We ran ωB97X-D3(BJ) on the gas-phase oxidative addition NbCp(CO)3 + SiH4 → NbH(SiH3)Cp(CO)3 and found that its Hirshfeld charge on the Nb in the product is 0.30 e.

We ran HSE06 on r2SCAN geometries on a Zn atom (neighbours O at 1.88, 1.93 and 1.93 Å; nearest metal Ga at 3.09 Å; 2.0 Å from the defect) at an O vacancy (charge +1; the missing O was bonded to 1 In, 1 Ga and 1 Zn; nearest metals Ga at 2.0 Å, Zn at 2.0 Å, In at 2.9 Å, Ga at 3.1 Å and Ga at 3.2 Å) in amorphous In-Ga-Zn oxide (In:Ga:Zn = 1:2:1) (remark: a learned potential made the glass; this form is never the stable one in HSE06) and found that its net s spin on the atom (in its PAW sphere) is 0.024 electrons, its net p spin on the atom (in its PAW sphere) is 0.033 electrons and its net d spin on the atom (in its PAW sphere) is 0.009 electrons.